Computed values

1. cubic Pd(100) on top of cubic Tl2PtCl6(100), coincidence cell 3: r²SCAN+rVV10 (remark: this method failed a lab check: work of separation) work of separation 0.913 J/m^2
2. cubic GaSb(110) on top of orthorhombic SrTa2O6(001): r²SCAN+rVV10 work of separation 0.383 J/m^2, shortest nearest-neighbor distance across the interface 1.95 Å, potential step due to the interface dipole 1.19 eV
3. I4/mmm Na4OI2(001) on Imm2 SrSi6N8(100): r²SCAN+rVV10 work of separation 0.655 J/m^2, shortest nearest-neighbor distance across the interface 2.52 Å, potential step due to the interface dipole -1.65 eV
4. tetragonal NbP(103) on top of cubic RbF(100): r²SCAN+rVV10 (remark: this method failed a lab check: work of separation) work of separation 0.460 J/m^2
5. Pnma CaZrO3(100) on I-42d MgSiAs2(110), fit 2: r²SCAN+rVV10 work of separation 1.73 J/m^2, shortest nearest-neighbor distance across the interface 1.66 Å, potential step due to the interface dipole -1.38 eV
6. two-layer 1T′-MoTe2: r²SCAN+rVV10 (remark: this method failed a lab check: work of separation) work of separation 0.330 J/m^2
7. tetragonal Nb5Te4(110) on top of cubic HfN(100): r²SCAN+rVV10 work of separation 1.20 J/m^2, shortest nearest-neighbor distance across the interface 2.39 Å, contact potential 2.01 eV
8. tetragonal Gd2BiO2(101) on top of orthorhombic BaSi2O5(100): r²SCAN+rVV10 (remark: this method failed a lab check: work of separation) work of separation 0.755 J/m^2